First-principles data

With r²SCAN, we obtain for Ti₂Ta₂C₃ [C2/m] a theoretical density of 9.73 g/cc, an E_compound − E_competing phases of 21 meV per atom, a cohesive energy per atom of 7.75 eV/atom and an electronic DOS g(EF) of 0.29 per eV per atom.
With r²SCAN, we obtain for Fe4CoIn2 [R-3m] a theoretical density of 8.62 g/cc, an E_compound − E_competing phases of 195 meV per atom, a cohesive energy per atom of 3.91 eV/atom and an electronic DOS g(EF) of 0.62 per eV per atom.
Calculations on NaCdBi [Pnma] with PBEsol yield a theoretical density of 6.78 g/cc, an E_compound − E_competing phases of 11 meV per atom and an electronic DOS g(EF) of 0.06 per eV per atom.
Calculations on UNi₂Ge₂ [I4/mmm] with r2SCAN+rVV10 yield a theoretical density of 10.44 g/cc, an E_compound − E_competing phases of 15 meV per atom, a cohesive energy per atom of 5.31 eV/atom and an electronic DOS g(EF) of 0.55 per eV per atom.
Calculations on La₃TaReO₁₀ [Cm] with r²SCAN yield a theoretical density of 7.46 g/cc, an E_compound − E_competing phases of 63 meV per atom and a cohesive energy per atom of 6.84 eV/atom.
With r²SCAN, we obtain for PbTi₂SnO₆ [Amm2] a theoretical density of 6.40 g/cc and a cohesive energy per atom of 5.76 eV/atom.
With r²SCAN, we obtain for CaBi₄O₉ [P2/c] a theoretical density of 8.22 g/cc, an E_compound − E_competing phases of 25 meV per atom and a cohesive energy per atom of 4.01 eV/atom.
With r²SCAN, we obtain for Zr3TlS [Cmcm] a theoretical density of 7.97 g/cc, an E_compound − E_competing phases of 9 meV per atom, a cohesive energy per atom of 5.27 eV/atom and an electronic DOS g(EF) of 0.66 per eV per atom.
Calculations on TlAgTe [I4/m] with r2SCAN+rVV10 yield a theoretical density of 8.23 g/cc, an E_compound − E_competing phases of 11 meV per atom and a cohesive energy per atom of 2.91 eV/atom.
With r2SCAN+rVV10, we obtain for CsYS₄ [P4/nbm] a theoretical density of 3.84 g/cc, an E_compound − E_competing phases of 2 meV per atom and a cohesive energy per atom of 4.38 eV/atom.
With r²SCAN, we obtain for MnGaAl [P4/nmm] a theoretical density of 5.77 g/cc, an E_compound − E_competing phases of 113 meV per atom, a cohesive energy per atom of 3.34 eV/atom and an electronic DOS g(EF) of 0.32 per eV per atom.
Calculations on Al2GeSe [I-42d] with r²SCAN yield a theoretical density of 3.61 g/cc, an E_compound − E_competing phases of 13 meV per atom and a cohesive energy per atom of 3.84 eV/atom.
With r2SCAN+rVV10, we obtain for CNSOF5 [P-1] a theoretical density of 2.55 g/cc, an E_compound − E_competing phases of 264 meV per atom and a cohesive energy per atom of 3.88 eV/atom.
Calculations on FeBe₈Ge₃Si₄P₁₆ [I4̄] with HSEsol yield a theoretical density of 2.97 g/cc and an E_compound − E_competing phases of 60 meV per atom.
Calculations on Cu₂MgV₂O₈ [P1̄] with r2SCAN+U yield a theoretical density of 4.06 g/cc and an E_compound − E_competing phases of 64 meV per atom.
With r2SCAN+rVV10, we obtain for HfRh₄In₃ [I4/mmm] a theoretical density of 11.85 g/cc, an E_compound − E_competing phases of -2 meV per atom, a cohesive energy per atom of 5.46 eV/atom and an electronic DOS g(EF) of 0.37 per eV per atom.
With r²SCAN, we obtain for Sm₂BeGa₂O₇ [P4̄2₁m] a theoretical density of 6.22 g/cc and an E_compound − E_competing phases of 68 meV per atom.
Calculations on Ba₁₆YZr₇O₃₂ [P4/mmm] with r²SCAN yield a theoretical density of 5.95 g/cc, an E_compound − E_competing phases of 14 meV per atom, a cohesive energy per atom of 6.31 eV/atom and an electronic DOS g(EF) of 0.21 per eV per atom.
With PBEsol, we obtain for Cu₂SnSeS₂ [Imm2] a theoretical density of 5.25 g/cc, an E_compound − E_competing phases of 24 meV per atom and an electronic DOS g(EF) of 0.02 per eV per atom.
Calculations on orthorhombic calcium zirconium trioxide [Pnma] with r2SCAN+rVV10 yield a theoretical density of 4.65 g/cc and a cohesive energy per atom of 7.00 eV/atom. In the lab, it shows a density of 4.621 g/cm³ (perovskite type, X-ray cell volume).
With r²SCAN, we obtain for Ca3Zr2O7 [Cmc21] a theoretical density of 4.26 g/cc, an E_compound − E_competing phases of 24 meV per atom and a cohesive energy per atom of 6.64 eV/atom.
With r²SCAN, we obtain for Bi₃PdGe₆O₁₈ [P1] a theoretical density of 5.82 g/cc, an E_compound − E_competing phases of 101 meV per atom and a cohesive energy per atom of 4.54 eV/atom.
Calculations on TiMoN₂ [P6̄m2] with r²SCAN yield a theoretical density of 7.35 g/cc, an E_compound − E_competing phases of 164 meV per atom, a cohesive energy per atom of 6.05 eV/atom and an electronic DOS g(EF) of 0.44 per eV per atom.
With r²SCAN, we obtain for Ga₈GeO₁₄ [Pmc2₁] a theoretical density of 4.83 g/cc, an E_compound − E_competing phases of 72 meV per atom and a cohesive energy per atom of 4.87 eV/atom.